Calculations on tetragonal Ga₂BeSiN₄ (I-42m, no. 121) with OFR2 yield an effective mass of electrons of 0.32 m0.
With vdW-DF-cx, we obtain for rhombohedral ZnK₄Sb₂ (R-3m, no. 166) an effective mass of electrons of 0.23 m0.
With PBEsol+D3, we obtain for trigonal SnRbSb (P3m1, no. 156) (remark: doubtful: the gap is so narrow that the bands may be inverted) an effective mass of electrons of 0.25 m0.
With GGA-PBEsol, we obtain for rhombohedral Li₄NCl (R-3m, no. 166) (+0.5% biaxial strain in the (0001) plane) an effective mass of electrons of 0.43 m0.
Calculations on NbPtIn (F-43m) with SCAN yield an effective mass of electrons of 0.20 m0.
With TASK, we obtain for RbKSb2S4 (C2) (remark: doubtful) an effective mass of electrons of 0.99 m0.
With HSE, we obtain for SrB2SiS6 (P1) (remark: doubtful) an effective mass of electrons of 0.48 m0.
With LDA, we obtain for MgSnAs2 (Pna21) an effective mass of electrons of 0.06 m0.
Calculations on rhombohedral B₅P₂As₂Sb (R3m, no. 160) with HISS yield an effective mass of electrons of 0.29 m0.
With GGA-PBEsol, we obtain for CaMgTe2 (R-3m) an effective mass of electrons of 0.32 m0.
Calculations on LiAu2BiCl6 (R-3) with GGA-PBEsol yield an effective mass of electrons of 0.55 m0.
With r2SCAN+D3(BJ), we obtain for rhombohedral Ba₃GeS₂O₃ (R3m, no. 160) an effective mass of electrons of 0.46 m0.